Simulation summary

low-density amorphous structure of InGaZnO$_4$ at 5.24 grams per cubic centimetre, hydroxyl's O at interstitial H (charge +1) | r2SCAN with half a core hole (remark: such values missed their lab check; a learned potential made the glass; some sites aren't minima in HSE06; some sites include a lasting rearrangement of the glass) | onset of the O K-edge absorption (where the cross-section reaches 0.25 Mb, with 1 eV broadening, calibrated to ZnO's measured peak, mean over 36 sites): 533.73 eV | onset of the O K-edge absorption (where the cross-section reaches 0.25 Mb, with 1 eV broadening, calibrated to ZnO's measured peak, lowest of 36 sites): 532.63 eV | onset of the O K-edge absorption (where the cross-section reaches 0.25 Mb, with 1 eV broadening, calibrated to ZnO's measured peak, highest of 36 sites): 534.84 eV | scatter (1σ) of the onset of the O K-edge absorption (over 36 sites): 0.55 eV | onset of the O K-edge absorption (where the cross-section reaches 0.25 Mb, with 1 eV broadening, calibrated to ZnO's measured peak, mean over the 5 sites where it's bonded to 1 Ga and 1 Zn): 534.26 eV | onset of the O K-edge absorption (where the cross-section reaches 0.25 Mb, with 1 eV broadening, calibrated to ZnO's measured peak, mean over the 4 sites where it's bonded to 2 In): 533.06 eV